Calculated properties

With r²SCAN, we obtain for Li2Al2Si4O11(OH)2·H2O (P1) an electron density of states mass of 0.53 m_e, an effective density of conduction states at 300 K of 9.8e+18 per cm³, a distance to the next conduction band of 2.15 eV, a hole density of states mass of 15 m_e, an effective density of valence states at 300 K of 1.5e+21 per cm³ and a distance to the next valence band of 0.24 eV.
Calculations on Li2CdGeF8 (Cmmm, No. 65) with r²SCAN yield a distance to the next valence band of 0.57 eV.